monoclinic ordered Rb₀.₅Li₀.₅BO₂ (space group P2₁) by DD-r2SCANH with spin-orbit coupling → calculated energy band gap 8.3 eV